Computed values

We ran PBEsol on CdCuTeF (space group P4/nmm) and found that its atomic volume is 17.7 Å³ per atom.
We ran r²SCAN-L on SrLaAgSn (space group No. 216) and found that its theoretical bandgap is 0.00 eV.
When GaAlPN (space group No. 156) is calculated with PBEsol, the formation enthalpy is -0.40 eV per atom.
We ran PBEsol on Cu₃BiSe₄ (space group No. 215) and found that its atomic volume is 22.9 Å³ per atom.
We ran HSE06 on Na₂Mg₂SbAs (space group No. 129) (2 + 2 superlattice) and found that its theoretical bandgap is 1.49 eV.
When CaZnMo₂O₈ (space group No. 82) is calculated with LDA, the conduction-band effective mass is 1.20 m_e.
When KAlS₃ (space group No. 36) is calculated with PBEsol, the orientationally averaged effective hole mass (harmonic average) is 0.373 m_e.
We ran HSE06 on InGa2AlAs4 (space group I-42m) and found that its theoretical lowest direct band-gap energy E_dir is 1.343 eV.
We ran r2SCAN on InBiO₄ (space group No. 13) (remark: without LO-TO splitting) and found that its ω_max(Γ) is 665 cm^-1.
We ran MS2 on AlBNAs (space group No. 160) and found that its theoretical bandgap is 0.60 eV.
We ran PBEsol on YAgOSe (space group No. 166) and found that its C13 is 78.23 GPa, its C33 is 145.3 GPa, its C44 is 62.17 GPa, its ν_VRH is 0.318, its polycrystalline longitudinal sound velocity is 4.809 km s⁻¹ and its shear sound speed (polycrystalline) is 2.487 km s⁻¹.
When V₆CoPd (space group No. 200) is calculated with LDA, the density of states N(E) averaged over approximately E_F ± 0.2 eV is 1.214 states/eV per atom.
When ZrTiNbN3 (space group I4mm) is calculated with HSE06, the density of states N(E) averaged over approximately E_F ± 0.4 eV is 0.334 states/eV per atom.
We ran PBEsol on Zr6Ti4AgAu (space group I4/mmm) and found that its formation enthalpy is -0.10 eV per atom.
We ran SOGGA on Mo3In (space group P4/mmm) and found that its C13 is 156.6 GPa, its C33 is 228.9 GPa, its C44 is 110.9 GPa, its ν_VRH is 0.316, its polycrystalline longitudinal sound velocity is 5.448 km s⁻¹ and its shear sound speed (polycrystalline) is 2.828 km s⁻¹.
When BaAg₂Ga₃ (space group No. 191) is calculated with PET-OMat-S (machine-learned potential), the formation enthalpy is -0.26 eV per atom.
When TlCoCl₃ (space group No. 194) is calculated with PBEsol (remark: without LO-TO splitting), the ω_max(Γ) is 275 cm^-1.
We ran r2SCAN on PtZn₃ (space group No. 123) and found that its density of states N(E) averaged over approximately E_F ± 0.4 eV is 0.263 states/eV per atom and its maximum phonon frequency at Γ (simulation cell) is 187.5 cm^-1.
We ran PET-MAD-S 1.6 (machine-learned potential) on hexagonal diamond Si (space group P63/mmc) (+1% uniaxial strain along [0001], other dimensions held) and found that its lowest optical phonon frequency at Γ (imaginary shown as negative) is 122.4 cm^-1.
We ran LDA on ZrNi₂Cu₃ (space group No. 191) and found that its formation enthalpy is -0.21 eV per atom.
We ran PBEsol on Zr₈In (space group No. 139) and found that its compression modulus is 99 GPa.
We ran HISS on cubic BaFeO₃ (+2.4% biaxial strain in the (111) plane, other dimensions held) and found that its theoretical bandgap is 0.00 eV.
We ran Hartree-Fock+SOC on ordered In₀.₅Ga₀.₅Te (space group No. 140) (-1% uniaxial strain along [100]) and found that its atomic volume is 38.3 Å³ per atom.
When SbAsO2F2 (space group P1) is calculated with rev-vdW-DF2 (remark: doubtful: it includes the strain energy of another functional's geometry), the energy relative to the composition-weighted average of AsOF and SbOF in their P21 forms is 0.468 meV/atom.